Simulation summary

crystal  case  theory  remark  result
low-density amorphous structure of InGaZnO4 at 5.53 grams per cubic centimetre  hydroxyl's H at interstitial H (charge +1)  LAK on r2SCAN geometries  such values missed their lab check, which had only other elements; a learned potential made the glass; some sites aren't minima in HSE06; some sites include a lasting rearrangement of the glass  size of the quadrupole coupling C_Q of ²H (mean over 32 sites) 0.252 MHz; size of the quadrupole coupling C_Q of ²H (lowest of 32 sites) 0.121 MHz; size of the quadrupole coupling C_Q of ²H (highest of 32 sites) 0.309 MHz; scatter (1σ) of the size of the quadrupole coupling C_Q of ²H (over 32 sites) 0.048 MHz; size of the quadrupole coupling C_Q of ²H (mean over the 5 sites where its O is bonded to 1 Ga and 2 Zn) 0.265 MHz; size of the quadrupole coupling C_Q of ²H (mean over the 4 sites where its O is bonded to 2 In) 0.256 MHz
amorphous Ga-Zn oxide (Ga:Zn = 2:1)  H on metal at an O vacancy holding one H (charge +1)  r2SCAN  such values missed their lab check, which had only other elements; a learned potential made the glass; some sites include a lasting rearrangement of the glass  size of the quadrupole coupling C_Q of ²H (mean over 6 sites) 0.073 MHz; size of the quadrupole coupling C_Q of ²H (lowest of 6 sites) 0.053 MHz; size of the quadrupole coupling C_Q of ²H (highest of 6 sites) 0.095 MHz; scatter (1σ) of the size of the quadrupole coupling C_Q of ²H (over 6 sites) 0.014 MHz
amorphous mixed oxide of indium, gallium and zinc in the atomic proportions 10:1:1  hydroxyl's H at interstitial H (charge -1; with two electrons trapped on metals)  HSE06 on r2SCAN geometries  such values missed their lab check, which had only other elements; a learned potential made the glass; most sites may ionize in a larger cell; some sites aren't minima in HSE06; most sites include a lasting rearrangement of the glass; most sites are probably less stable than at charge +1  size of the quadrupole coupling C_Q of ²H (mean over 17 sites) 0.249 MHz; size of the quadrupole coupling C_Q of ²H (lowest of 17 sites) 0.173 MHz; size of the quadrupole coupling C_Q of ²H (highest of 17 sites) 0.292 MHz; scatter (1σ) of the size of the quadrupole coupling C_Q of ²H (over 17 sites) 0.034 MHz; size of the quadrupole coupling C_Q of ²H (mean over the 4 sites where its O is bonded to 2 In) 0.216 MHz; size of the quadrupole coupling C_Q of ²H (mean over the 3 sites where its O is bonded to 2 In and 1 Zn) 0.254 MHz
amorphous In-Ga-Zn oxide (In:Ga:Zn = 1:1:4)  hydroxyl's H at interstitial H (charge +1)  HSE06 on r2SCAN geometries  such values missed their lab check, which had only other elements; a learned potential made the glass; some sites include a lasting rearrangement of the glass  size of the quadrupole coupling C_Q of ²H (mean over 15 sites) 0.227 MHz; size of the quadrupole coupling C_Q of ²H (lowest of 15 sites) 0.165 MHz; size of the quadrupole coupling C_Q of ²H (highest of 15 sites) 0.298 MHz; scatter (1σ) of the size of the quadrupole coupling C_Q of ²H (over 15 sites) 0.039 MHz; size of the quadrupole coupling C_Q of ²H (mean over the 3 sites where its O is bonded to 1 Ga and 2 Zn) 0.204 MHz; size of the quadrupole coupling C_Q of ²H (mean over the 4 sites where its O is bonded to 1 In and 2 Zn) 0.227 MHz
amorphous In-Zn oxide (In:Zn = 1:2)  H on metal at an O vacancy holding two H (charge 0)  LAK on r2SCAN geometries  such values missed their lab check, which had only other elements; a learned potential made the glass  size of the quadrupole coupling C_Q of ²H (mean over 4 sites) 0.045 MHz; size of the quadrupole coupling C_Q of ²H (lowest of 4 sites) 0.036 MHz; size of the quadrupole coupling C_Q of ²H (highest of 4 sites) 0.057 MHz; scatter (1σ) of the size of the quadrupole coupling C_Q of ²H (over 4 sites) 0.009 MHz
amorphous InZnO_x (In/Zn = 1/3)  hydroxyl's H at interstitial H (charge -1; with two electrons trapped on metals)  LAK on r2SCAN geometries  such values missed their lab check, which had only other elements; a learned potential made the glass; most sites may ionize in a larger cell; some sites include a lasting rearrangement of the glass; most sites are probably less stable than at charge +1  size of the quadrupole coupling C_Q of ²H (mean over 16 sites) 0.215 MHz; size of the quadrupole coupling C_Q of ²H (lowest of 16 sites) 0.085 MHz; size of the quadrupole coupling C_Q of ²H (highest of 16 sites) 0.295 MHz; scatter (1σ) of the size of the quadrupole coupling C_Q of ²H (over 16 sites) 0.059 MHz; size of the quadrupole coupling C_Q of ²H (mean over the 8 sites where its O is bonded to 1 In and 2 Zn) 0.215 MHz; size of the quadrupole coupling C_Q of ²H (mean over the 3 sites where its O is bonded to 3 Zn) 0.207 MHz
amorphous In-Ga-Zn oxide (In:Ga:Zn = 1:3:6)  hydroxyl's H at interstitial H (charge +1)  HSE06 on r2SCAN geometries  such values missed their lab check, which had only other elements; a learned potential made the glass; some sites aren't minima in HSE06; some sites include a lasting rearrangement of the glass  size of the quadrupole coupling C_Q of ²H (mean over 15 sites) 0.231 MHz; size of the quadrupole coupling C_Q of ²H (lowest of 15 sites) 0.136 MHz; size of the quadrupole coupling C_Q of ²H (highest of 15 sites) 0.308 MHz; scatter (1σ) of the size of the quadrupole coupling C_Q of ²H (over 15 sites) 0.060 MHz; size of the quadrupole coupling C_Q of ²H (mean over the 3 sites where its O is bonded to 1 Ga and 1 Zn) 0.258 MHz; size of the quadrupole coupling C_Q of ²H (mean over the 3 sites where its O is bonded to 1 In and 2 Zn) 0.212 MHz
amorphous mixed oxide of indium, gallium and zinc in the atomic proportions 1:3:2  hydroxyl's H at interstitial H (charge -1; with two electrons trapped on metals)  r2SCAN  such values missed their lab check, which had only other elements; a learned potential made the glass; some sites may ionize in a larger cell; some sites include a lasting rearrangement of the glass; most sites are probably less stable than at charge +1  size of the quadrupole coupling C_Q of ²H (mean over 21 sites) 0.237 MHz; size of the quadrupole coupling C_Q of ²H (lowest of 21 sites) 0.106 MHz; size of the quadrupole coupling C_Q of ²H (highest of 21 sites) 0.302 MHz; scatter (1σ) of the size of the quadrupole coupling C_Q of ²H (over 21 sites) 0.052 MHz; size of the quadrupole coupling C_Q of ²H (mean over the 7 sites where its O is bonded to 1 Ga and 1 Zn) 0.266 MHz; size of the quadrupole coupling C_Q of ²H (mean over the 3 sites where its O is bonded to 1 In, 1 Ga and 1 Zn) 0.193 MHz
amorphous Ga-Zn oxide (Ga:Zn = 1:2)  H on metal at an O vacancy holding one H (charge -1; with two electrons trapped on metals)  LAK on r2SCAN geometries  such values missed their lab check, which had only other elements; a learned potential made the glass; some sites may ionize in a larger cell; some sites include a lasting rearrangement of the glass; most sites are probably less stable than at charge +1  size of the quadrupole coupling C_Q of ²H (mean over 5 sites) 0.072 MHz; size of the quadrupole coupling C_Q of ²H (lowest of 5 sites) 0.052 MHz; size of the quadrupole coupling C_Q of ²H (highest of 5 sites) 0.092 MHz; scatter (1σ) of the size of the quadrupole coupling C_Q of ²H (over 5 sites) 0.019 MHz
amorphous In-Zn oxide (In:Zn = 1:5)  H on metal at an O vacancy holding two H (charge 0)  r2SCAN  such values missed their lab check, which had only other elements; a learned potential made the glass  size of the quadrupole coupling C_Q of ²H (mean over 4 sites) 0.064 MHz; size of the quadrupole coupling C_Q of ²H (lowest of 4 sites) 0.052 MHz; size of the quadrupole coupling C_Q of ²H (highest of 4 sites) 0.085 MHz; scatter (1σ) of the size of the quadrupole coupling C_Q of ²H (over 4 sites) 0.015 MHz
amorphous GaZnO_x (Ga/Zn = 5/1)  H on metal at an O vacancy holding two H (charge 0)  r2SCAN  such values missed their lab check, which had only other elements; a learned potential made the glass  size of the quadrupole coupling C_Q of ²H (mean over 4 sites) 0.080 MHz; size of the quadrupole coupling C_Q of ²H (lowest of 4 sites) 0.068 MHz; size of the quadrupole coupling C_Q of ²H (highest of 4 sites) 0.091 MHz; scatter (1σ) of the size of the quadrupole coupling C_Q of ²H (over 4 sites) 0.011 MHz
amorphous mixed oxide of indium, gallium and zinc in the atomic proportions 1:1:2  H on metal at an O vacancy holding one H (charge +1)  r2SCAN  such values missed their lab check, which had only other elements; a learned potential made the glass; some sites include a lasting rearrangement of the glass  size of the quadrupole coupling C_Q of ²H (mean over 17 sites) 0.054 MHz; size of the quadrupole coupling C_Q of ²H (lowest of 17 sites) 0.034 MHz; size of the quadrupole coupling C_Q of ²H (highest of 17 sites) 0.083 MHz; scatter (1σ) of the size of the quadrupole coupling C_Q of ²H (over 17 sites) 0.015 MHz
amorphous In-Ga oxide (In:Ga = 3:1)  H on metal at an O vacancy holding one H (charge +1)  r2SCAN  such values missed their lab check, which had only other elements; a learned potential made the glass; some sites include a lasting rearrangement of the glass  size of the quadrupole coupling C_Q of ²H (mean over 12 sites) 0.053 MHz; size of the quadrupole coupling C_Q of ²H (lowest of 12 sites) 0.026 MHz; size of the quadrupole coupling C_Q of ²H (highest of 12 sites) 0.073 MHz; scatter (1σ) of the size of the quadrupole coupling C_Q of ²H (over 12 sites) 0.018 MHz; size of the quadrupole coupling C_Q of ²H (mean over the 3 sites where it's bonded to 3 In) 0.030 MHz; size of the quadrupole coupling C_Q of ²H (mean over the 5 sites where it's bonded to 1 In and 1 Ga) 0.062 MHz
amorphous GaZnO_x (Ga/Zn = 1/5)  H on metal at interstitial H (charge -1)  HSE06 on r2SCAN geometries  such values missed their lab check, which had only other elements; a learned potential made the glass; some sites include a lasting rearrangement of the glass; most sites probably have a lower form  size of the quadrupole coupling C_Q of ²H (mean over 8 sites) 0.065 MHz; size of the quadrupole coupling C_Q of ²H (lowest of 8 sites) 0.039 MHz; size of the quadrupole coupling C_Q of ²H (highest of 8 sites) 0.078 MHz; scatter (1σ) of the size of the quadrupole coupling C_Q of ²H (over 8 sites) 0.013 MHz; size of the quadrupole coupling C_Q of ²H (mean over the 3 sites where it's bonded to 2 Zn) 0.066 MHz; size of the quadrupole coupling C_Q of ²H (mean over the 3 sites where it's bonded to 3 Zn) 0.058 MHz
amorphous mixed oxide of indium, gallium and zinc in the atomic proportions 4:2:3  hydroxyl's H at an O vacancy holding two H (charge +2)  HSE06 on r2SCAN geometries  such values missed their lab check, which had only other elements; a learned potential made the glass  size of the quadrupole coupling C_Q of ²H (mean over 6 sites) 0.242 MHz; size of the quadrupole coupling C_Q of ²H (lowest of 6 sites) 0.124 MHz; size of the quadrupole coupling C_Q of ²H (highest of 6 sites) 0.292 MHz; scatter (1σ) of the size of the quadrupole coupling C_Q of ²H (over 6 sites) 0.066 MHz
amorphous mixed oxide of indium, gallium and zinc in the atomic proportions 1:2:1  H on metal at an O vacancy holding two H (charge +2)  r2SCAN  such values missed their lab check, which had only other elements; a learned potential made the glass; some sites include a lasting rearrangement of the glass  size of the quadrupole coupling C_Q of ²H (mean over 4 sites) 0.056 MHz; size of the quadrupole coupling C_Q of ²H (lowest of 4 sites) 0.046 MHz; size of the quadrupole coupling C_Q of ²H (highest of 4 sites) 0.079 MHz; scatter (1σ) of the size of the quadrupole coupling C_Q of ²H (over 4 sites) 0.015 MHz